Relaxed structures from a DFT study of EtOH adsorbed on bare GaSb(110)

They can include metastable forms and reference structures, such as a clean host or a free molecule. Learned potentials proposed many of the starting structures, and made any amorphous part.

A slab (C2Ga30H6OSb30), relaxed in r2SCAN+rVV10 with the first 24 atoms held:
69
Lattice="12.9496 0 0 0 12.209 0 0 0 30" pbc="T T F"
Sb 2.157 4.775 5.002
Sb 6.475 4.777 5
Sb 10.793 4.775 5.002
Sb 2.159 10.876 5
Sb 6.475 10.875 5.001
Sb 10.791 10.876 5
Ga 0 3.484 5.759
Ga 4.317 3.487 5.758
Ga 8.633 3.487 5.758
Ga 0 9.585 5.756
Ga 4.316 9.586 5.758
Ga 8.633 9.586 5.758
Sb 0 1.48 7.437
Sb 4.318 1.482 7.436
Sb 8.632 1.482 7.436
Ga 2.156 6.043 7.356
Ga 6.475 6.041 7.355
Ga 10.794 6.043 7.356
Sb 0 7.59 7.443
Sb 4.316 7.584 7.438
Sb 8.634 7.584 7.438
Ga 2.16 12.147 7.351
Ga 6.475 12.145 7.352
Ga 10.789 12.147 7.351
Ga 8.632 3.035 9.589
Ga 12.945 3.035 9.59
Ga 4.315 3.05 9.571
Sb 2.151 4.579 9.59
Sb 6.479 4.584 9.588
Sb 10.787 4.584 9.595
Ga 0.004 9.136 9.598
Ga 4.313 9.13 9.591
Ga 8.641 9.142 9.584
Sb 2.16 10.681 9.584
Sb 6.476 10.671 9.576
Sb 10.796 10.685 9.589
Sb 0.005 1.482 11.744
Sb 4.317 1.515 11.706
Sb 8.625 1.488 11.747
Sb 0.014 7.572 11.746
Sb 4.313 7.552 11.729
Sb 8.622 7.603 11.742
Ga 6.487 6.028 11.836
Ga 10.786 6.058 11.828
Ga 2.178 12.163 11.801
Ga 6.452 12.165 11.778
Ga 10.787 12.16 11.814
Ga 2.161 5.998 11.856
Ga 0.013 3.479 13.434
Ga 8.634 3.496 13.431
Ga 4.286 9.557 13.39
Ga 8.633 9.608 13.425
Ga 12.927 9.582 13.412
Ga 4.363 3.288 13.652
Sb 2.149 10.868 14.148
Sb 6.429 10.876 14.131
Sb 2.186 4.724 14.197
Sb 6.483 4.784 14.173
Sb 10.802 4.774 14.172
Sb 10.787 10.899 14.18
H 4.931 1.032 14.93
O 4.607 1.898 15.233
H 2.662 1.77 15.947
C 3.679 1.735 16.346
H 3.85 0.743 16.766
H 3.801 3.811 16.893
C 3.934 2.828 17.349
H 4.948 2.762 17.745
H 3.226 2.741 18.174

A slab (C2Ga30H6OSb30), relaxed in r2SCAN+rVV10 with the first 24 atoms held:
69
Lattice="12.9496 0 0 0 12.209 0 0 0 30" pbc="T T F"
Sb 2.157 4.775 5.002
Sb 6.475 4.777 5
Sb 10.793 4.775 5.002
Sb 2.159 10.876 5
Sb 6.475 10.875 5.001
Sb 10.791 10.876 5
Ga 0 3.484 5.759
Ga 4.317 3.487 5.758
Ga 8.633 3.487 5.758
Ga 0 9.585 5.756
Ga 4.316 9.586 5.758
Ga 8.633 9.586 5.758
Sb 0 1.48 7.437
Sb 4.318 1.482 7.436
Sb 8.632 1.482 7.436
Ga 2.156 6.043 7.356
Ga 6.475 6.041 7.355
Ga 10.794 6.043 7.356
Sb 0 7.59 7.443
Sb 4.316 7.584 7.438
Sb 8.634 7.584 7.438
Ga 2.16 12.147 7.351
Ga 6.475 12.145 7.352
Ga 10.789 12.147 7.351
Ga 0.005 3.024 9.592
Ga 4.314 3.026 9.593
Ga 8.627 3.033 9.587
Sb 2.16 4.572 9.587
Sb 6.471 4.576 9.59
Sb 10.791 4.563 9.576
Ga 4.321 9.142 9.589
Ga 8.636 9.142 9.588
Ga 0.005 9.165 9.569
Sb 2.168 10.693 9.593
Sb 6.48 10.69 9.593
Sb 10.788 10.693 9.589
Sb 0.006 1.46 11.741
Sb 4.309 1.47 11.745
Sb 8.649 1.495 11.749
Sb 0.005 7.612 11.687
Sb 4.313 7.589 11.742
Sb 8.639 7.591 11.742
Ga 2.146 6.054 11.805
Ga 6.477 6.055 11.812
Ga 10.813 6.063 11.771
Ga 10.789 12.133 11.841
Ga 6.483 12.16 11.828
Ga 2.159 12.114 11.861
Ga 0.038 3.471 13.402
Ga 4.335 3.48 13.411
Ga 8.631 3.507 13.424
Ga 4.297 9.584 13.437
Ga 8.628 9.595 13.428
Ga 12.921 9.388 13.619
Sb 10.83 4.782 14.129
Sb 2.177 4.778 14.163
Sb 6.478 4.795 14.178
Sb 2.126 10.834 14.196
Sb 6.463 10.875 14.172
Sb 10.788 10.87 14.175
H 12.32 7.16 14.916
O 12.872 7.932 15.141
C 12.653 8.287 16.533
H 11.596 8.526 16.675
H 0.285 9.198 16.68
H 12.541 6.259 17.247
H 1.22 6.953 17.268
C 0.165 7.169 17.433
H 0.021 7.452 18.477

A slab (C2Ga30H6OSb30), relaxed in r2SCAN+rVV10 with the first 24 atoms held:
69
Lattice="12.9496 0 0 0 12.209 0 0 0 30" pbc="T T F"
Sb 2.157 4.775 5.002
Sb 6.475 4.777 5
Sb 10.793 4.775 5.002
Sb 2.159 10.876 5
Sb 6.475 10.875 5.001
Sb 10.791 10.876 5
Ga 0 3.484 5.759
Ga 4.317 3.487 5.758
Ga 8.633 3.487 5.758
Ga 0 9.585 5.756
Ga 4.316 9.586 5.758
Ga 8.633 9.586 5.758
Sb 0 1.48 7.437
Sb 4.318 1.482 7.436
Sb 8.632 1.482 7.436
Ga 2.156 6.043 7.356
Ga 6.475 6.041 7.355
Ga 10.794 6.043 7.356
Sb 0 7.59 7.443
Sb 4.316 7.584 7.438
Sb 8.634 7.584 7.438
Ga 2.16 12.147 7.351
Ga 6.475 12.145 7.352
Ga 10.789 12.147 7.351
Ga 4.316 3.046 9.576
Ga 8.633 3.034 9.589
Ga 12.947 3.034 9.591
Sb 2.153 4.579 9.59
Sb 6.479 4.581 9.588
Sb 10.788 4.582 9.593
Ga 0.003 9.14 9.595
Ga 4.314 9.132 9.59
Ga 8.64 9.142 9.585
Sb 2.16 10.681 9.584
Sb 6.476 10.674 9.578
Sb 10.795 10.687 9.589
Sb 0.007 1.484 11.748
Sb 4.316 1.516 11.716
Sb 8.627 1.488 11.747
Sb 0.012 7.572 11.738
Sb 4.319 7.553 11.726
Sb 8.623 7.599 11.74
Ga 2.162 6.006 11.848
Ga 6.488 6.023 11.836
Ga 10.786 6.055 11.824
Ga 2.178 12.162 11.801
Ga 6.453 12.167 11.782
Ga 10.79 12.161 11.815
Ga 0.014 3.487 13.434
Ga 8.633 3.495 13.431
Ga 4.299 9.556 13.389
Ga 8.635 9.604 13.422
Ga 12.925 9.577 13.407
Ga 4.349 3.301 13.654
Sb 2.151 10.854 14.14
Sb 6.439 10.877 14.134
Sb 2.181 4.746 14.192
Sb 6.481 4.78 14.176
Sb 10.799 4.777 14.171
Sb 10.789 10.895 14.178
H 4.874 1.083 15.014
O 4.529 1.954 15.281
H 2.572 1.443 15.778
C 3.485 1.776 16.281
H 3.322 2.773 16.689
H 4.093 12.015 16.892
C 3.931 0.793 17.331
H 4.853 1.123 17.81
H 3.155 0.695 18.092

A slab (C2Ga30H6OSb30), relaxed in r2SCAN+rVV10 with the first 24 atoms held:
69
Lattice="12.9496 0 0 0 12.209 0 0 0 30" pbc="T T F"
Sb 2.157 4.775 5.002
Sb 6.475 4.777 5
Sb 10.793 4.775 5.002
Sb 2.159 10.876 5
Sb 6.475 10.875 5.001
Sb 10.791 10.876 5
Ga 0 3.484 5.759
Ga 4.317 3.487 5.758
Ga 8.633 3.487 5.758
Ga 0 9.585 5.756
Ga 4.316 9.586 5.758
Ga 8.633 9.586 5.758
Sb 0 1.48 7.437
Sb 4.318 1.482 7.436
Sb 8.632 1.482 7.436
Ga 2.156 6.043 7.356
Ga 6.475 6.041 7.355
Ga 10.794 6.043 7.356
Sb 0 7.59 7.443
Sb 4.316 7.584 7.438
Sb 8.634 7.584 7.438
Ga 2.16 12.147 7.351
Ga 6.475 12.145 7.352
Ga 10.789 12.147 7.351
Ga 4.321 3.037 9.584
Ga 8.634 3.034 9.589
Ga 12.945 3.038 9.583
Sb 2.158 4.575 9.584
Sb 6.477 4.58 9.589
Sb 10.79 4.582 9.59
Ga 0.001 9.142 9.597
Ga 4.314 9.141 9.584
Ga 8.632 9.136 9.588
Sb 2.158 10.687 9.585
Sb 6.476 10.681 9.588
Sb 10.788 10.681 9.587
Sb 4.322 1.471 11.723
Sb 8.632 1.48 11.74
Sb 12.947 1.469 11.72
Sb 4.312 7.596 11.734
Sb 8.632 7.588 11.744
Ga 2.16 6.047 11.807
Ga 10.793 6.048 11.823
Ga 6.467 6.051 11.819
Sb 0.003 7.591 11.754
Ga 2.16 12.143 11.824
Ga 6.48 12.136 11.828
Ga 10.787 12.139 11.824
Ga 4.341 3.462 13.406
Ga 8.63 3.484 13.419
Ga 12.914 3.458 13.402
Ga 0.013 9.588 13.45
Ga 8.634 9.589 13.428
Ga 4.308 9.561 13.468
Sb 2.15 4.713 14.127
Sb 6.472 4.779 14.176
Sb 10.787 4.775 14.179
Sb 2.159 10.9 14.17
Sb 6.475 10.876 14.181
Sb 10.792 10.878 14.182
H 4.108 8.155 15.13
H 2.008 7.017 15.564
O 2.259 7.827 16.036
C 3.663 7.855 16.119
H 4.073 6.854 16.307
H 3.684 9.833 16.954
C 4.087 8.843 17.175
H 5.175 8.911 17.219
H 3.712 8.531 18.15
